Relaxed structures from a DFT study of an ordered monolayer of the phosphonic acid C12H27O3P (R-PO(OH)2 → RPO3H* + H*, R = dodecyl, H* on a surface anion) on bare monoclinic ZrO2(001)

They can include metastable forms, forms that only their symmetry keeps from distorting, and reference structures, such as a clean host or a free molecule. Many lattices were held, and may come from another functional. Learned potentials proposed many of the starting structures, and made any amorphous part.

A slab (12 C, 27 H, 19 O, 1 P and 8 Zr atoms), relaxed in rev-vdW-DF2 with the first 6 atoms held:
67
Lattice="5.1277 0 0 0 5.2321 0 0 0 48" pbc="T T F"
O 4.068 3.734 1
O 1.314 1.067 1.239
Zr 2.827 5.001 1.896
Zr 0.121 2.426 2.085
O 1.55 3.726 2.686
O 3.697 1.302 2.989
O 3.971 3.985 3.598
O 0.927 1.583 3.995
Zr 2.512 2.828 4.505
Zr 4.817 0.214 4.836
O 1.259 4.185 5.342
O 3.25 1.304 5.776
O 3.649 3.878 6.211
O 0.495 0.99 6.709
Zr 2.12 4.993 7.173
Zr 4.381 2.385 7.516
O 0.877 3.594 8.006
O 2.83 1.312 8.448
O 3.243 3.973 8.872
O 0.054 1.576 9.383
Zr 1.709 2.759 9.828
Zr 4.029 0.159 10.231
O 0.554 4.231 10.693
H 1.504 0.253 10.962
O 2.201 0.986 10.968
O 3.128 3.431 11.46
O 4.521 1.311 12.047
H 0.377 3.956 12.292
P 3.896 2.612 12.563
O 5.037 3.566 13.109
H 1.943 1.829 13.641
C 2.851 2.348 13.998
H 2.069 4.367 13.988
H 3.392 1.649 14.663
C 2.501 3.659 14.716
H 3.426 4.129 15.093
H 0.668 2.833 15.514
H 0.459 0.082 15.56
C 1.51 3.458 15.863
C 0.964 4.784 16.393
H 1.804 0.204 16.704
H 1.997 2.895 16.684
H 4.025 1.226 17.218
H 4.291 3.946 17.258
C 5.117 4.62 17.559
C 4.537 0.711 18.057
H 0.235 1.384 18.361
H 0.502 4.107 18.397
H 2.497 2.406 18.918
H 2.724 5.122 18.912
C 3.561 0.546 19.222
C 3.004 1.869 19.745
H 4.069 0.011 20.049
H 3.842 2.523 20.056
H 1.183 1.06 20.592
H 0.995 3.581 20.626
C 2.028 1.701 20.91
C 1.49 3.026 21.448
H 2.529 1.15 21.731
H 2.337 3.662 21.772
H 4.783 2.238 22.28
H 4.615 4.775 22.346
C 0.507 2.863 22.608
C 5.12 4.199 23.141
H 0.998 2.301 23.424
H 0.821 4.821 23.518
H 4.4 4.062 23.963

A slab (12 C, 27 H, 19 O, 1 P and 8 Zr atoms), relaxed in rev-vdW-DF2 with the first 6 atoms held:
67
Lattice="5.1277 0 0 0 5.2321 0 0 0 48" pbc="T T F"
O 4.068 3.734 1
O 1.314 1.067 1.239
Zr 2.827 5.001 1.896
Zr 0.121 2.426 2.085
O 1.55 3.726 2.686
O 3.697 1.302 2.989
O 3.972 3.985 3.598
O 0.927 1.582 3.997
Zr 2.515 2.823 4.504
Zr 4.82 0.21 4.837
O 1.263 4.181 5.341
O 3.252 1.298 5.775
O 3.652 3.87 6.211
O 0.493 0.98 6.715
Zr 2.122 4.986 7.173
Zr 4.383 2.38 7.517
O 0.884 3.583 8.003
O 2.829 1.308 8.442
O 3.248 3.968 8.874
O 0.046 1.578 9.395
Zr 1.716 2.747 9.825
Zr 4.031 0.151 10.234
O 0.559 4.222 10.684
H 1.501 0.234 10.94
O 2.194 0.973 10.952
O 3.134 3.405 11.466
O 4.489 1.272 12.073
H 0.393 3.929 12.259
P 3.901 2.596 12.579
O 5.075 3.535 13.089
H 1.355 1.036 13.443
C 2.917 2.415 14.073
H 2.271 3.309 14.118
H 2.734 0.265 14.252
C 2.075 1.152 14.268
H 3.651 2.51 14.895
H 4.837 5.146 15.078
C 1.33 1.244 15.604
H 0.72 2.168 15.599
C 0.424 0.054 15.909
H 1.028 4.359 15.941
H 2.062 1.371 16.427
H 3.147 4.141 16.718
C 4.797 0.211 17.228
H 4.202 1.145 17.2
C 3.872 4.27 17.545
H 4.465 3.336 17.58
H 0.393 0.342 18.057
H 1.49 3.091 18.355
H 2.506 0.128 18.818
C 3.111 4.434 18.86
H 2.813 2.329 19.245
C 2.202 3.25 19.188
H 3.833 4.581 19.686
H 4.958 2.041 20.015
H 0.799 4.332 20.427
C 1.426 3.423 20.493
C 0.546 2.225 20.841
H 1.175 1.317 20.905
H 2.138 3.606 21.322
H 3.338 0.946 21.686
C 4.901 2.395 22.15
H 4.261 3.292 22.077
C 4.046 1.178 22.5
H 4.675 0.287 22.656
H 0.49 2.595 22.969
H 3.459 1.339 23.418

A slab (12 C, 27 H, 19 O, 1 P and 8 Zr atoms), relaxed in rev-vdW-DF2 with the first 6 atoms held:
67
Lattice="5.1277 0 0 0 5.2321 0 0 0 48" pbc="T T F"
O 4.068 3.734 1
O 1.314 1.067 1.239
Zr 2.827 5.001 1.896
Zr 0.121 2.426 2.085
O 1.55 3.726 2.686
O 3.697 1.302 2.989
O 3.965 3.982 3.604
O 0.941 1.568 3.97
Zr 2.503 2.828 4.512
Zr 4.82 0.222 4.825
O 1.237 4.168 5.363
O 3.259 1.301 5.78
O 3.632 3.875 6.217
O 0.54 1.064 6.641
Zr 2.111 5.013 7.176
Zr 4.393 2.387 7.515
O 0.803 3.687 8.058
O 2.884 1.303 8.461
O 3.213 3.974 8.849
O 0.276 1.363 9.283
Zr 1.673 2.835 9.826
Zr 4.02 0.223 10.199
O 5.054 3.579 10.785
H 4.33 2.891 10.925
O 3.049 1.87 10.986
O 2.243 4.517 11.295
O 0.127 0.605 11.979
H 2.756 1.524 12.389
P 1.394 5.139 12.487
O 2.336 0.974 13.171
H 4.734 2.588 13.339
H 1.997 3.247 13.757
C 1.187 3.989 13.86
C 4.997 3.275 14.159
H 4.182 4.015 14.258
H 1.458 4.617 14.729
H 3.643 1.016 15.069
H 0.908 1.8 15.336
C 0.046 2.483 15.464
C 3.96 1.669 15.899
H 3.105 2.343 16.098
H 0.333 3.183 16.275
H 2.739 4.549 16.696
H 5.102 0.156 16.939
C 4.233 0.814 17.137
C 3.039 5.188 17.551
H 2.171 0.609 17.763
H 4.533 1.462 17.985
H 1.823 2.798 18.32
H 4.182 3.647 18.548
C 3.315 4.301 18.764
C 2.121 3.439 19.173
H 1.252 4.093 19.379
H 3.619 4.935 19.619
H 0.931 1.03 19.976
H 3.272 1.915 20.188
C 2.399 2.564 20.394
C 1.213 1.698 20.814
H 0.333 2.343 20.998
H 2.696 3.209 21.245
H 0.005 4.542 21.669
H 2.372 0.214 21.87
C 1.494 0.856 22.059
C 0.306 5.225 22.482
H 4.561 0.617 22.731
H 1.78 1.529 22.89
H 0.543 4.61 23.365

A slab (12 C, 27 H, 19 O, 1 P and 8 Zr atoms), relaxed in rev-vdW-DF2 with the first 6 atoms held:
67
Lattice="5.1277 0 0 0 5.2321 0 0 0 48" pbc="T T F"
O 4.068 3.734 1
O 1.314 1.067 1.239
Zr 2.827 5.001 1.896
Zr 0.121 2.426 2.085
O 1.55 3.726 2.686
O 3.697 1.302 2.989
O 3.962 3.984 3.609
O 0.947 1.558 3.968
Zr 2.501 2.826 4.512
Zr 4.815 0.225 4.829
O 1.213 4.138 5.386
O 3.281 1.326 5.759
O 3.626 3.902 6.237
O 0.558 1.059 6.654
Zr 2.079 4.972 7.195
Zr 4.418 2.404 7.506
O 0.79 3.719 8.141
O 2.94 1.225 8.427
O 3.226 3.854 8.905
O 0.218 1.553 9.296
Zr 4.12 0.094 10.033
Zr 1.717 2.705 10.016
O 0.888 4.561 10.729
H 1.549 0.041 10.991
O 2.749 1.187 10.996
O 3.554 3.822 11.553
O 0.442 2.223 11.849
P 4.448 3.005 12.548
H 2.986 1.502 12.558
O 3.48 1.998 13.3
H 0.415 4.931 13.407
C 5.05 4.059 13.876
H 3.113 4.959 14.216
H 0.706 3.491 14.411
C 3.919 4.502 14.815
H 3.479 3.615 15.301
H 4.97 1.07 15.41
H 2.548 1.417 15.818
C 4.365 0.273 15.88
C 3.161 0.901 16.582
H 5.024 5.005 16.618
H 2.517 0.102 16.998
H 4.238 2.636 17.31
H 1.781 3.145 17.425
C 3.516 1.887 17.693
C 2.287 2.604 18.25
H 4.041 1.356 18.512
H 1.555 1.855 18.607
H 3.357 4.316 19.037
H 0.902 4.882 19.055
C 2.601 3.583 19.38
C 1.368 4.326 19.893
H 3.073 3.035 20.219
H 0.607 3.593 20.224
H 2.443 0.784 20.709
H 0.003 1.397 20.713
C 1.674 0.059 21.037
C 0.446 0.814 21.545
H 4.797 0.09 21.854
H 2.128 4.73 21.877
H 1.528 2.478 22.398
H 4.194 3.101 22.427
C 0.756 1.752 22.711
C 4.653 2.496 23.227
H 1.207 1.165 23.534
H 3.886 1.791 23.586
H 4.904 3.174 24.057

A slab (24 C, 54 H, 54 O, 2 P and 24 Zr atoms), relaxed in rev-vdW-DF2 with the first 18 atoms held:
158
Lattice="-10.2553 5.2321 0 -5.1277 -5.2321 0 0 0 48" pbc="T T F"
O -11.315 -1.499 1
O -6.187 -1.498 1
O -11.315 3.734 1
O -14.069 1.067 1.239
O -8.942 1.067 1.239
O -3.814 1.067 1.239
Zr -12.556 -0.231 1.896
Zr -7.429 -0.231 1.896
Zr -2.301 -0.231 1.896
Zr -5.007 -2.806 2.085
Zr -10.134 2.426 2.085
Zr -5.007 2.426 2.085
O -8.705 -1.506 2.686
O -3.577 -1.506 2.686
O -8.705 3.726 2.686
O -6.558 -3.93 2.989
O -11.686 1.302 2.989
O -6.558 1.302 2.989
O -6.28 -1.261 3.597
O -11.398 -1.231 3.568
O -11.404 3.986 3.586
O -4.187 -3.662 3.974
O -9.349 1.625 4.025
O -4.242 1.618 4.074
Zr -7.745 -2.397 4.532
Zr -2.603 -2.411 4.485
Zr -7.722 2.828 4.485
Zr -5.43 -5.019 4.833
Zr -10.561 0.213 4.82
Zr -5.459 0.172 4.867
O -3.84 -1.051 5.323
O -8.929 -0.93 5.286
O -8.98 4.174 5.353
O -7.013 -3.947 5.807
O -12.109 1.317 5.753
O -7.023 1.317 5.793
O -11.683 -1.349 6.131
O -6.598 -1.381 6.207
O -1.443 -1.346 6.188
O -4.584 -4.207 6.651
O -4.757 0.774 6.81
O -9.815 0.916 6.852
Zr -13.169 -0.147 7.102
Zr -8.201 -0.324 7.237
Zr -3.014 -0.267 7.173
Zr -5.892 2.36 7.445
Zr -5.855 -2.875 7.525
Zr -10.892 2.511 7.536
O -9.136 -2.079 7.64
O -4.179 -1.723 8.001
O -9.327 3.782 8.066
O -12.394 1.346 8.448
O -7.399 -4 8.544
O -7.452 1.282 8.478
O -12.011 -1.205 8.692
O -6.851 -1.357 8.841
O -1.822 -1.292 8.794
O -4.9 -3.746 9.321
O -5.213 1.778 9.435
O -9.225 -0.595 9.615
O -10.141 1.972 9.573
Zr -8.582 -2.499 9.748
Zr -3.406 -2.445 9.886
Zr -8.402 3.022 9.896
Zr -6.411 0.227 10.045
Zr -11.083 0.254 9.953
Zr -0.925 -0.007 10.101
O -4.373 -0.512 10.367
O -9.509 4.395 10.832
O -12.671 1.23 11.045
O -7.031 -3.6 11.163
O -11.814 -1.467 11.205
O -7.788 1.358 11.197
H -4.032 -0.386 11.281
O -2.123 -1.29 11.384
H -13.329 0.613 11.442
O -6.79 -1.176 11.621
H -8.521 0.797 11.581
O -4.703 -2.733 11.798
O -9.501 -2.447 11.789
P -6.198 -2.552 12.026
H -12.011 3.331 12.049
O -10.138 0.043 12.077
P -10.588 -1.434 12.201
H -0.152 -0.119 13.161
H -6.944 2.679 13.641
H -7.612 -3.19 13.807
C -6.579 -2.805 13.767
C -11.252 -1.835 13.829
H -4.521 1.05 13.807
H -9.415 2.715 14.007
H -6.597 -1.79 14.204
H -11.72 -0.897 14.175
C -0.477 0.05 14.204
H -1.506 -0.35 14.287
H -4.574 -3.296 14.389
C -5.595 -3.689 14.536
H -9.294 -1.884 14.789
H -5.954 0.838 14.822
C -4.957 1.322 14.788
C -10.271 -2.392 14.87
H -3.608 -1.086 14.929
H -13.897 -0.309 15.02
C -9.77 3.007 15.015
H -8.414 0.502 15.129
H -10.797 2.603 15.107
C -9.797 4.53 15.152
H -5.816 -3.574 15.613
H -10.654 -2.142 15.876
C -3.969 -0.745 15.92
C -4.088 0.777 15.922
H -3.079 1.225 15.868
H -4.978 -1.186 16.041
H -12.917 2.051 16.033
H -7.856 2.809 15.998
C -8.789 0.865 16.108
C -8.876 2.391 16.095
H -9.803 0.436 16.223
H -10.074 4.782 16.196
H -7.401 -1.574 16.407
H -2.029 -0.88 16.876
H -4.507 1.107 16.894
C -2.986 -2.819 17.029
C -3.048 -1.292 17.013
H -12.028 -0.059 17.075
H -6.871 0.791 17.105
H -9.236 2.732 17.086
H -4.007 -3.221 17.173
C -7.884 0.366 17.239
C -7.776 -1.153 17.361
H -8.784 -1.586 17.505
H -6.387 -3.54 17.677
H -11.291 2.194 17.948
H -3.391 -0.927 18.001
C -12.324 0.293 18.084
C -12.323 1.822 18.098
H -6.028 3.017 18.071
H -13.36 -0.07 18.234
H -8.253 0.777 18.199
H -5.853 -1.17 18.358
C -6.863 -1.602 18.504
C -6.75 -3.121 18.634
H -7.757 -3.552 18.786
H -10.372 0 18.977
C -11.445 -1.878 19.084
C -11.412 -0.349 19.128
H -12.636 2.182 19.097
H -7.359 3.012 19.226
H -7.237 -1.178 19.457
H -4.808 -3.156 19.628
H -5.74 -4.661 19.816
C -5.823 -3.564 19.766
H -9.492 -2.224 19.992
H -5.445 1.593 20.043
H -11.706 -0.004 20.137
C -5.413 2.692 20.121
H -6.193 -3.21 20.742
H -10.844 -2.268 21.144

A slab (24 C, 54 H, 54 O, 2 P and 24 Zr atoms), relaxed in rev-vdW-DF2 with the first 18 atoms held:
158
Lattice="-10.2553 5.2321 0 -5.1277 -5.2321 0 0 0 48" pbc="T T F"
O -11.315 -1.499 1
O -6.187 -1.498 1
O -11.315 3.734 1
O -14.069 1.067 1.239
O -8.942 1.067 1.239
O -3.814 1.067 1.239
Zr -12.556 -0.231 1.896
Zr -7.429 -0.231 1.896
Zr -2.301 -0.231 1.896
Zr -5.007 -2.806 2.085
Zr -10.134 2.426 2.085
Zr -5.007 2.426 2.085
O -8.705 -1.506 2.686
O -3.577 -1.506 2.686
O -8.705 3.726 2.686
O -6.558 -3.93 2.989
O -11.686 1.302 2.989
O -6.558 1.302 2.989
O -6.282 -1.261 3.6
O -11.399 -1.231 3.57
O -11.403 3.987 3.585
O -4.187 -3.661 3.973
O -9.349 1.625 4.025
O -4.242 1.619 4.074
Zr -7.748 -2.396 4.535
Zr -2.602 -2.411 4.484
Zr -7.723 2.83 4.486
Zr -5.43 -5.016 4.83
Zr -10.561 0.212 4.82
Zr -5.46 0.174 4.869
O -3.842 -1.051 5.322
O -8.932 -0.932 5.29
O -8.979 4.179 5.349
O -7.013 -3.944 5.807
O -12.109 1.318 5.752
O -7.025 1.319 5.792
O -11.685 -1.349 6.135
O -6.602 -1.376 6.217
O -1.443 -1.343 6.185
O -4.584 -4.203 6.649
O -4.757 0.777 6.809
O -9.818 0.912 6.851
Zr -13.169 -0.144 7.102
Zr -8.207 -0.325 7.247
Zr -3.011 -0.264 7.168
Zr -5.899 2.355 7.447
Zr -5.853 -2.871 7.526
Zr -10.889 2.513 7.532
O -9.142 -2.083 7.645
O -4.177 -1.716 8
O -9.319 3.777 8.054
O -12.394 1.349 8.446
O -7.4 -3.999 8.541
O -7.45 1.274 8.475
O -12.012 -1.206 8.701
O -1.815 -1.286 8.793
O -6.85 -1.366 8.868
O -4.894 -3.74 9.312
O -5.225 1.777 9.449
O -9.222 -0.591 9.61
O -10.139 1.972 9.558
Zr -8.595 -2.502 9.748
Zr -3.405 -2.435 9.882
Zr -11.083 0.258 9.948
Zr -8.408 3.032 9.9
Zr -0.935 0.017 10.097
Zr -6.416 0.224 10.058
O -4.365 -0.509 10.371
O -9.527 4.397 10.819
O -12.655 1.251 11.037
O -7.028 -3.529 11.126
O -11.802 -1.462 11.24
O -7.814 1.359 11.174
H -4.05 -0.404 11.296
O -2.121 -1.275 11.389
H -13.295 0.68 11.517
H -8.559 0.814 11.563
O -6.71 -1.118 11.718
O -4.686 -2.755 11.805
O -9.474 -2.388 11.804
P -6.176 -2.536 12.045
H -11.961 3.304 11.983
O -10.14 0.103 12.055
P -10.564 -1.379 12.219
H -1.37 0.185 13.127
H -6.716 1.562 13.215
C -6.606 -2.97 13.733
H -7.689 -2.769 13.807
C -11.143 -1.732 13.889
C -6.308 -4.448 14.033
H -12.07 -1.139 14.002
C -6.281 2.006 14.126
H -2.252 -1.735 14.214
H -5.238 -4.577 14.276
H -5.317 1.49 14.294
H -6.088 -2.285 14.425
H -7.759 -0.221 14.51
H -10.413 -1.319 14.607
H -3.113 0.496 14.943
C -2.063 0.204 15.14
H -8.214 2.196 15.081
C -1.99 -1.321 15.208
H -13.441 1.399 15.277
C -7.236 1.718 15.289
H -11.205 3.591 15.413
C -7.431 0.213 15.475
H -6.446 -0.248 15.696
H -8.775 -2.169 15.777
H -3.962 -1.565 16.048
H -1.801 0.644 16.12
H -6.859 2.173 16.225
C -2.93 -1.918 16.25
H -9.423 0.218 16.331
C -13.178 1.787 16.282
H -9.304 4.507 16.413
H -12.151 1.426 16.488
C -8.42 -0.187 16.571
C -8.509 -1.705 16.746
H -4.747 1.116 16.934
H -7.504 -2.1 16.993
H -4.908 -3.651 17.108
H -2.672 -1.528 17.254
C -14.138 1.218 17.323
C -14.151 -0.307 17.399
H -8.127 0.279 17.531
H -10.511 -1.767 17.572
H -13.128 -0.678 17.606
H -10.299 2.453 17.587
C -9.505 -2.171 17.807
C -4.45 1.538 17.915
H -5.734 -0.902 18.079
H -3.438 1.138 18.118
H -3.624 -3.604 18.319
H -0.744 -0.444 18.264
C -9.981 4.403 18.47
C -10.029 2.88 18.572
H -9.23 -1.744 18.789
H -11.341 0.408 18.751
H -6.426 1.428 18.793
H -9.016 2.494 18.801
C -5.41 1.033 18.991
C -5.462 -0.493 19.072
H -6.74 -2.983 19.199
H -4.447 -0.882 19.289
H -12.022 2.77 19.399
H -9.691 4.826 19.452
C -11.013 2.377 19.629
C -11.062 0.853 19.72
H -7.453 -0.641 19.898
H -10.076 0.444 19.998
H -5.109 1.445 19.974
C -6.44 -1.027 20.119
C -6.468 -2.554 20.178
H -5.478 -2.957 20.448
H -11.791 0.509 20.471
H -10.737 2.802 20.612
H -7.194 -2.924 20.919
H -6.17 -0.62 21.111

A slab (24 C, 54 H, 54 O, 2 P and 24 Zr atoms), relaxed in rev-vdW-DF2 with the first 18 atoms held:
158
Lattice="-10.2553 5.2321 0 -5.1277 -5.2321 0 0 0 48" pbc="T T F"
O -11.315 -1.499 1
O -6.187 -1.498 1
O -11.315 3.734 1
O -14.069 1.067 1.239
O -8.942 1.067 1.239
O -3.814 1.067 1.239
Zr -12.556 -0.231 1.896
Zr -7.429 -0.231 1.896
Zr -2.301 -0.231 1.896
Zr -5.007 -2.806 2.085
Zr -10.134 2.426 2.085
Zr -5.007 2.426 2.085
O -8.705 -1.506 2.686
O -3.577 -1.506 2.686
O -8.705 3.726 2.686
O -6.558 -3.93 2.989
O -11.686 1.302 2.989
O -6.558 1.302 2.989
O -11.418 -1.241 3.598
O -6.276 -1.25 3.577
O -11.409 3.986 3.609
O -4.2 -3.651 4.005
O -9.345 1.599 4.006
O -4.195 1.579 3.987
Zr -7.733 -2.41 4.481
Zr -2.605 -2.414 4.52
Zr -7.751 2.835 4.508
Zr -10.592 0.227 4.838
Zr -5.433 0.209 4.821
Zr -5.419 -5.032 4.85
O -8.997 -1.029 5.295
O -3.856 -1.047 5.334
O -8.99 4.186 5.369
O -7 -3.939 5.775
O -12.152 1.296 5.804
O -7.011 1.294 5.765
O -11.739 -1.359 6.205
O -6.6 -1.372 6.156
O -1.464 -1.374 6.24
O -4.621 -4.237 6.74
O -9.78 0.993 6.722
O -4.631 0.986 6.687
Zr -8.157 -0.254 7.106
Zr -2.984 -0.219 7.144
Zr -13.241 -0.23 7.218
Zr -5.88 -2.843 7.494
Zr -5.897 2.371 7.496
Zr -10.954 2.393 7.611
O -9.397 -1.661 7.925
O -4.275 -1.583 7.996
O -9.359 3.629 8.058
O -7.392 -3.931 8.44
O -7.46 1.277 8.431
O -12.539 1.313 8.551
O -7.054 -1.289 8.741
O -12.075 -1.289 8.865
O -1.881 -1.215 8.895
O -5.078 -3.585 9.437
O -5.091 1.562 9.365
O -10.116 1.615 9.462
Zr -8.61 -2.45 9.767
Zr -3.462 -2.343 9.789
Zr -8.413 2.737 9.919
Zr -6.34 0.121 10.067
Zr -11.253 0.101 10.292
Zr -1.148 0.242 10.255
O -9.726 -1.055 10.641
O -4.59 -0.899 10.722
O -9.686 4.313 10.732
H -3.671 0.285 10.906
O -2.978 1.04 10.928
O -7.509 1.304 11.071
O -13.086 1.387 11.239
O -7.111 -1.764 11.301
O -1.986 -1.595 11.522
O -12.427 -1.294 11.507
H -14.26 -0.547 11.457
H -6.825 3.264 12.03
O -5.872 -3.876 12.134
O -10.802 1.46 12.106
H -4.833 -1.216 12.226
P -12.118 2.227 12.189
P -6.471 -2.517 12.517
H -9.423 -2.982 12.705
O -5.322 -1.57 13.068
H -14.219 0.789 13.407
H -3.668 0.867 13.614
H -6.566 1.57 13.631
C -3.849 1.956 13.67
C -7.653 -2.533 13.873
C -12.742 2.293 13.878
H -3.123 -2.044 13.956
H -7.85 -1.459 14.049
C -13.56 1.042 14.252
H -12.892 0.175 14.406
H -11.87 2.437 14.54
H -10.212 -1.872 14.744
H -0.705 0.139 14.675
H -8.925 0.986 14.681
C -6.149 1.47 14.653
H -7.12 -2.911 14.763
H -5.913 0.394 14.768
C -4.856 2.278 14.777
H -4.682 -2.965 15.363
C -4.192 -3.951 15.477
H -7.521 2.922 15.488
C -5.277 -5.019 15.632
C -8.438 0.965 15.677
C -7.209 1.876 15.676
H -2.864 -0.31 15.77
H -8.102 -0.079 15.838
H -4.4 2.09 15.769
H -9.94 4.452 15.788
H -11.17 0.273 15.967
H -13.838 1.35 16.397
H -9.864 2.33 16.578
H -6.586 -3.661 16.691
H -6.759 1.87 16.689
H -5.108 -0.784 16.785
C -2.371 -0.382 16.76
C -1.132 0.514 16.766
C -9.448 1.322 16.769
H -2.068 -1.442 16.872
C -10.588 0.313 16.909
H -10.157 -0.699 17.038
H -13.166 -0.62 17.375
H -5.745 -4.796 17.742
H -8.915 1.395 17.737
H -7.409 -1.314 17.823
C -4.663 -0.857 17.798
C -3.384 -0.02 17.847
H -3.647 1.052 17.752
H -4.408 -1.926 17.94
H -12.018 1.59 17.925
C -11.524 0.61 18.082
C -12.585 -0.468 18.306
H -12.083 -1.435 18.505
H -5.995 0.612 18.666
C -6.953 -1.324 18.834
C -5.704 -0.443 18.839
H -2.911 -0.128 18.843
H -10.037 3.761 18.81
H -9.686 -1.923 18.916
H -6.658 -2.375 19.023
H -10.924 0.722 19.006
H -14.075 0.791 19.239
C -13.543 -0.156 19.455
H -8.34 0.125 19.641
C -9.428 3.959 19.707
H -5.245 -0.472 19.846
C -9.207 -1.846 19.906
C -8.003 -0.905 19.864
H -8.916 3.017 19.968
H -8.903 -2.864 20.203
H -12.958 0.03 20.375
H -10.114 4.206 20.533
H -9.971 -1.502 20.621
H -7.533 -0.862 20.864

A slab (48 O and 24 Zr atoms), relaxed in rev-vdW-DF2 with the first 18 atoms held:
72
Lattice="-10.2553 5.2321 0 -5.1277 -5.2321 0 0 0 48" pbc="T T F"
O -11.315 -1.499 1
O -6.187 -1.498 1
O -11.315 3.734 1
O -14.069 1.067 1.239
O -8.942 1.067 1.239
O -3.814 1.067 1.239
Zr -12.556 -0.231 1.896
Zr -7.429 -0.231 1.896
Zr -2.301 -0.231 1.896
Zr -5.007 -2.806 2.085
Zr -10.134 2.426 2.085
Zr -5.007 2.426 2.085
O -8.705 -1.506 2.686
O -3.577 -1.506 2.686
O -8.705 3.726 2.686
O -6.558 -3.93 2.989
O -11.686 1.302 2.989
O -6.558 1.302 2.989
O -11.417 -1.254 3.597
O -6.288 -1.259 3.644
O -11.427 3.991 3.594
O -9.294 1.543 3.938
O -4.196 -3.664 3.986
O -4.179 1.536 3.965
Zr -7.732 -2.453 4.536
Zr -2.631 -2.404 4.515
Zr -7.747 2.809 4.483
Zr -5.467 -5.006 4.84
Zr -10.552 0.223 4.799
Zr -5.382 0.184 4.85
O -9.03 -1.11 5.373
O -9.044 4.136 5.365
O -3.925 -1.146 5.487
O -7.06 -4.022 5.708
O -12.096 1.297 5.72
O -6.956 1.27 5.73
O -11.771 -1.377 6.195
O -1.477 -1.358 6.175
O -6.616 -1.419 6.336
O -9.639 1.105 6.589
O -4.589 -4.122 6.725
O -4.543 1.098 6.682
Zr -8.116 -0.219 7.098
Zr -13.33 -0.29 7.158
Zr -2.952 -0.206 7.234
Zr -11.007 2.371 7.456
Zr -5.86 2.407 7.453
Zr -5.692 -2.78 7.808
O -9.553 -1.365 8.084
O -9.596 3.83 8.167
O -12.392 1.103 8.305
O -7.293 1.232 8.337
O -7.137 -4.084 8.456
O -4.456 -1.151 8.451
O -1.912 -1.514 8.713
O -12.178 -1.416 8.906
O -7.145 -1.344 9.081
O -10.088 1.512 9.332
O -4.861 1.636 9.374
O -4.838 -3.561 9.571
Zr -8.918 -2.029 9.861
Zr -0.548 -0.231 9.853
Zr -8.421 2.545 9.884
Zr -6.01 0.109 10.054
Zr -11.545 0.323 10.072
Zr -3.332 -1.978 10.294
O -9.26 4.072 10.811
O -10.074 -0.903 10.897
O -2.048 -0.533 11.045
O -7.362 1.232 10.991
O -12.586 1.642 11.048
O -4.895 -1.013 11.178
